orthorhombic Br4CaK2 (No. 55) by G0W0@r2SCAN (with r2SCAN's spin-orbit coupling added) → calculated min. direct gap (G0W0, incl. SOC) 7.14 eV, calculated Eg,dir − Eg (G0W0+SOC) 0.00 eV
orthorhombic Ca2CdS3 (No. 43) by G0W0@r2SCAN (with r2SCAN's spin-orbit coupling added) → calculated min. direct gap (G0W0, incl. SOC) 4.30 eV, calculated Eg,dir − Eg (G0W0+SOC) 0.00 eV
ZnGaPS (R3m) by G0W0@r2SCAN (with r2SCAN's spin-orbit coupling added) → calculated min. direct gap (G0W0, incl. SOC) 3.02 eV, calculated Eg,dir − Eg (G0W0+SOC) 0.02 eV
monoclinic Ag2Ga2SeTe3 (No. 5) by G0W0@r2SCAN (with r2SCAN's spin-orbit coupling added) → calculated min. direct gap (G0W0, incl. SOC) 1.18 eV, calculated Eg,dir − Eg (G0W0+SOC) 0.00 eV
Sr4Nb2O9 (P63/m) by G0W0@r2SCAN (with r2SCAN's spin-orbit coupling added) → calculated min. direct gap (G0W0, incl. SOC) 6.27 eV, calculated Eg,dir − Eg (G0W0+SOC) 0.09 eV
rhombohedral ordered ZnSe0.2S0.8 (No. 160) by G0W0@r2SCAN (with r2SCAN's spin-orbit coupling added) → calculated min. direct gap (G0W0, incl. SOC) 3.01 eV, calculated Eg,dir − Eg (G0W0+SOC) 0.00 eV
monoclinic La4N2Se3 (No. 15) by G0W0@r2SCAN (with r2SCAN's spin-orbit coupling added) → calculated min. direct gap (G0W0, incl. SOC) 2.58 eV, calculated Eg,dir − Eg (G0W0+SOC) 0.03 eV
monoclinic Ag2CsInS3 (No. 14) by G0W0@r2SCAN (with r2SCAN's spin-orbit coupling added) → calculated min. direct gap (G0W0, incl. SOC) 2.22 eV, calculated Eg,dir − Eg (G0W0+SOC) 0.04 eV
monoclinic Ag2GeHgSe2Te2 (No. 5) by G0W0@r2SCAN (with r2SCAN's spin-orbit coupling added) → calculated min. direct gap (G0W0, incl. SOC) 0.37 eV, calculated Eg,dir − Eg (G0W0+SOC) 0.00 eV
trigonal Ag2CaSe2 (No. 164) by G0W0@r2SCAN (with r2SCAN's spin-orbit coupling added) → calculated min. direct gap (G0W0, incl. SOC) 1.58 eV, calculated Eg,dir − Eg (G0W0+SOC) 0.00 eV
trigonal O6SnTi2 (No. 162) by G0W0@r2SCAN (with r2SCAN's spin-orbit coupling added) → calculated min. direct gap (G0W0, incl. SOC) 4.10 eV, calculated Eg,dir − Eg (G0W0+SOC) 0.48 eV
monoclinic Ag2GeS3TeZn (No. 8) by G0W0@r2SCAN (with r2SCAN's spin-orbit coupling added) → calculated min. direct gap (G0W0, incl. SOC) 1.22 eV, calculated Eg,dir − Eg (G0W0+SOC) 0.00 eV